When O_i in low-density a-InGaZnO4 (ρ = 5.53 g/cm³) (at a site where it rests at charge 0 as a peroxide ion, with O bonded to Zn at 2.05 Å, Zn at 2.05 Å, Zn at 2.35 Å, and O bonded to Zn at 2.14 Å, In at 2.20 Å, In at 2.26 Å) is calculated with HSE06 (relaxed in HSE06) (remark: a learned potential made the glass; not checked against measurements, and a related check on crystals missed; one site in one model), the Ec − ε(-1/0) is 0.81 eV, the Ec − ε(-2/-1) is 1.25 eV, the ε(-2/0) − Ev is 1.62 eV, the ε(-1/0) − Ev is 1.84 eV and the ε(-2/-1) − Ev is 1.40 eV.